First-principles data

Task: estimate the r2SCAN result for GaPdSr in P6₃/mmc.
Answer: L* (CIELAB colour) 83, a* (CIELAB colour) -5, b* value 4 and C* 6